Computed values

## RhMg2Sr (Cmcm), substitutional Li on the Mg site (Li_Mg), 1 out of 16
PBEsol results
substitution energy: 0.4 eV

## Sc2MoSi2 (P4/mbm), Ta substituting for Sc, 1 in 12
HSE06 results
substitution energy: 0.1 eV

## CaF2-type CoSi2, substitutional Fe on the Si site (Fe_Si), 1 out of 32
r²SCAN results
substitution energy: 1.1 eV

## Ag3Yb5 (Fmmm), substitutional Y on the Yb site (Y_Yb) (9-fold site), 1 out of 20
SOGGA11 results
remark: doubtful: it includes the strain energy of another functional's geometry
substitution energy: 0.1 eV

## Mg3Ru2Ga3 (P-62m), Co substituting for Ru, 1 in 6
r²SCAN+rVV10 results
substitution energy: 0.7 eV

## AlIn5P4Sb2 (P3m1), substitutional As on the Sb site (As_Sb) (site 1 of 2), 1 out of 6
PBEsol results
substitution energy: -0.6 eV

## Ga4AgAu3Ba2 (C222), substitutional La on the Ba site (La_Ba), 1 out of 6
PBEsol results
substitution energy: -0.5 eV

## MnRhP (P-62m), As substituting for P (next to 3 Mn and 6 Rh), 1 in 9
HSE06 results
remark: doubtful: it includes the strain energy of another functional's geometry
substitution energy: 0.5 eV

## AlRu2LaO6 (Pmn2_1), substitutional Y on the La site (Y_La), 1 out of 4
HSE06 results
substitution energy: -0.6 eV

## Cu2Sr5O8 (I4/mmm), substitutional Pb on the Sr site (Pb_Sr) (site 2 of 2), 1 out of 15
OFR2 results
remark: doubtful: it includes the strain energy of another functional's geometry
substitution energy: 3.8 eV

## Ta3Al2C (P4132), Tl substituting for Al, 1 in 16
LDA results
remark: doubtful: it includes the strain energy of another functional's geometry
substitution energy: 1.8 eV

## Bi2Hf4SbP (P-3m1), substitutional Ag on the Sb site (Ag_Sb), 1 out of 4
PBEsol results
remark: doubtful
substitution energy: 1.9 eV